Calculated properties

Task: estimate the rev-vdW-DF2 result for C6Cl3F3 [C2/c].
Answer: calculated direct band gap 3.411 eV

Task: estimate the PBEsol result for Mn2Ag2AsS6 [C2/m, No. 12] (ordering with C2/m symmetry, 56% of pairs unlike).
Answer: density of states within about 0.4 eV of the Fermi energy 0.448 states/eV per atom and spin polarisation in the vicinity of the Fermi level -39.96 %

Task: estimate the r²SCAN result for Ca2H3Br [P-3m1, No. 164] ([0001] axis strained uniaxially by -0.8%).
Answer: V/N 15.0 Å³/atom

Q: What does SCAN give for hexagonal BaTiSe3 (remark: doubtful)?
A: The density of states within about 0.2 eV of the Fermi energy is 0.285 states/eV per atom.

Task: estimate the MACE-MPA-0 (machine-learned potential) result for Mg4S2SeTe [P3m1, No. 156] (remark: without LO-TO splitting).
Answer: highest Γ-point phonon frequency 350 1/cm

Q: What does LDA give for MnCu4Al5 [P4/mmm] (on the lattice of MnCu4Zn5)?
A: The density of states within about 0.2 eV of the Fermi energy is 0.426 states/eV per atom and the maximum atom-resolved spin moment is 1.841 μ_B.

Q: What does HSE06 give for Pb2Ca2Sb2Se [I4/mmm, No. 139]?
A: The calculated bandgap energy is 0.55 eV.

Q: What does RPA@r²SCAN give for HfFePtSi2 [I-4m2, No. 119] (remark: doubtful: it includes the strain energy of another functional's geometry)?
A: The ΔEf is -0.61 eV atom⁻¹.

Q: What does TM give for Sc3In3Sb2S4 [P-1, No. 2] (remark: doubtful: it includes the strain energy of another functional's geometry)?
A: The ΔEf is -0.99 eV atom⁻¹.

Task: estimate the r²SCAN result for VPdAu6 [C2/m, No. 12].
Answer: calculated bandgap energy 0.00 eV

Task: estimate the PET-OMat-S (machine-learned potential) result for InGa6As6Sb [R3m, No. 160] (under 4 GPa pressure).
Answer: V/N 24.0 Å³/atom

Q: What does PBEsol give for Ti4PdCu [P4/mmm]?
A: The V/N is 15.2 Å³/atom.

Task: estimate the PBEsol result for PdNiGe2 [P4mm, No. 99].
Answer: density of states within about 0.2 eV of the Fermi energy 0.305 states/eV per atom and mean Fermi velocity ⟨vF⟩ 6.275 10⁵ m/s

Q: What does PBEsol give for HfFeAl5 [P4/mmm, No. 123]?
A: The calculated bandgap energy is 0.00 eV.

Task: estimate the PET-OMat-S (machine-learned potential) result for Cu5AgP [P4/mmm, No. 123] (sheared by +2.25% between the [110] and [001] axes).
Answer: E(ε) − E(0) 0.679 meV/atom and shear stress σs 0.717 GPa

Task: estimate the rev-vdW-DF2 result for C6H12N2PdS4 [P-1, No. 2] (under 4.5 GPa pressure).
Answer: hole effective mass (harmonic mean over directions) 2.083 m0